Formula, Symmetry, System, Method, Remark, E_vac − E_VBM [eV], experimental value
orthorhombic YAlO3 (110), Pmc21, thickness t = 11.8 Å, vdW-DF, -, 6.09, -
trigonal GeTe, P3m1, "free-standing 2D crystal, 1L nanosheet", vdW-DF-C09, doubtful, 5.33, -
Cs3Ag2Cl3Br2, I4/mmm, "(100) surface, 7.7 Å film", r2SCAN, -, 5.30, -
tetragonal Fr4OCl2 (100), I4/mmm, thickness t = 14.5 Å, r2SCAN, -, 2.06, -
orthorhombic SrCaMgAsSb (110), Cmc21, thickness t = 8.7 Å, revTPSS, -, 3.09, -
orthorhombic SrAu2SiSe4 (100), I222, thickness t = 9.8 Å, HSE06, -, 5.70, -
monoclinic Pb4SnS2Se3 (010), Cm, thickness t = 4.2 Å, HSE06, -, 5.01, -
ordered In0.875Ga0.125Se0.625S0.375, -, free-standing 2D crystal, r2SCAN+D3(BJ)-ATM, doubtful, 6.24, -
Ga2NAs, R3m, "(11-20) surface, 5.4 Å film", r2SCAN, -, 5.14, -
rhombohedral NiGaF6 (10-10), R-3, thickness t = 4.2 Å, r2SCAN, -, 9.80, -
KInTe2, I4/mcm, "(100) surface, 17.1 Å film", HISS+SOC, -, 5.91, -
trigonal BaCa2P2 (10-11), P-3m1, thickness t = 3.6 Å, PBEsol, -, 3.24, -
hexagonal RbAuTe (11-20), P63/mmc, thickness t = 9.4 Å, MGGAC, -, 4.74, -
HfZrS2Te2, -, sheet, HSE06, -, 5.16, -
cubic K2MnH6 (110), Fm-3m, thickness t = 5.7 Å, PBEsol, -, 5.31, -
monoclinic AgSbTe2 (010), C2/m, thickness t = 4.3 Å, PBEsol, -, 4.26, -
AgCl, P42/mnm, "(110) surface, 17.5 Å film", OFR2, "doubtful: the cells may differ in a second way, such as a distortion that only some of them made, so their differences needn't come from the stated change", 6.25, AgCl (Fm-3m): ionisation energy 7.55 eV (UPS)
rhombohedral LiLa2TaO6 (11-20), R-3, thickness t = 8.5 Å, HISS+SOC, "doubtful: the cells may differ in a second way, such as a distortion that only some of them made, so their differences needn't come from the stated change", 7.78, -
tetragonal Sr2OPo (001), P4/nmm, thickness t = 9.5 Å, HISS, -, 4.93, -
Ag2HgGeS3Te, Cm, "(010) surface, 4.0 Å film", WC, -, 5.54, -
InGa4NAs4, R3m, "(11-20) surface, 5.9 Å film", r2SCAN+D3(BJ), -, 5.30, -
monoclinic In2Sb4Se4Te5, Cm, "free-standing 2D crystal, 1L nanosheet", rVV10, doubtful, 5.33, -
triclinic TiS2I2, P-1, "free-standing 2D crystal, 1L nanosheet", rVV10, -, 5.88, -
rhombohedral ordered Cd0.8Hg0.2S0.4Se0.6 (11-20), R3m, thickness t = 8.5 Å, TASK, -, 5.98, -
BaCuBSe3, C2/m, "(100) surface, 15.4 Å film", r2SCAN, -, 4.04, -
trigonal BaCa2Br6 (11-20), P-31m, thickness t = 11.0 Å, r2SCAN, -, 7.25, -
rhombohedral Mg3V2O8 (0001), R-3m, thickness t = 9.1 Å, TASK, -, 7.07, -
monoclinic Pb6S5Te (010), C2/m, thickness t = 12.8 Å, AM05, -, 4.39, -
LiLuTe2, P-3m1, "(11-20) surface, 4.2 Å film", HSE06, -, 6.18, -
rhombohedral Co2Se3 (0001), R-3c, thickness t = 7.7 Å, HSE06, -, 5.82, -
alpha-cristobalite BeF2 (001), P41212, thickness t = 6.6 Å, HSE06, -, 11.02, -
trigonal CaIr2O6 (11-20), P-31m, thickness t = 7.9 Å, r2SCAN, -, 5.86, -